dangling bond on a Ga atom back-bonded to two As and one O, near the interface between Al2O3 and In0.5Ga0.5As(001) terminated by cations, 0.5 Å into the In0.5Ga0.5As from interface 1, the upper cation-terminated (001) face of In0.5Ga0.5As against Al2O3, total charge 0, reaction: among the atoms of Ga• + NH3, a step that breaks N-H and forms Ga-H and Al-O
functional: r²SCAN+rVV10
remark: one path at one site in one model; a more direct path may be much lower; not checked against measurements
TS energy referenced to the separated reactants, neutral dangling bond and gas-phase NH3: 0.79 eV

the aqueous cleavage of the In-O bond of InCl2(H2O)-OIn(OH)2(H2O) (a cluster model of In2O3) by HCl, 3 further explicit waters, etchant at 1 mol/L, its parts already together, a path on which the metal first binds the new group
functional: ωB97M-V/SMD//B3LYP-D4
remark: this method missed its lab check; the change with temperature is unreliable; the metal has fewer neighbors than in many solids, so may react far more easily than its film; the metal may hold too few waters; ωB97M-V's barriers on metals are below measured ones; forms with a further bridge, which can be much lower, were left out
largest free energy barrier at 80 °C measured from the reactants or any preceding minimum: 42.7 kJ mol⁻¹
base-10 logarithm of the per-bond Eyring rate in s⁻¹ at 80 °C and a pre-associated etchant concentration of 1 mol L⁻¹: 6.6

ZnInGaO4 [R3m], Na on Ga's site, ordered model, charge -2, no free-carrier scattering, 1e20 defects/cm³
functional: r²SCAN + T-matrix and Boltzmann transport
remark: this method missed its lab check on dopants that give free carriers; the defect's scattering is probably a little low; the real, disordered material conducts heat much less well
average rate of phonon scattering by defects at 1.5 THz from bond-stiffness changes alone: 2.3 ns⁻¹

aqueous cleavage of the Si-Ge bond of SiH2-Ge on an edge of a ten-atom cage cut from silicon and capped with H, as on a (100) face, with Si elsewhere (a cluster model of SiGe) by HF2⁻, with 3 extra explicit water molecules and 1 M etchant, via an associative route
functional: LC-ωPBE-D3(BJ)/SMD//B3LYP-D4
remark: this method missed its lab check; no saddle was found, so a constrained structure stands in for it
G(TS2) − G(separated reactants) for the Si–Ge bond-breaking step at 25 °C: 101.7 kJ mol⁻¹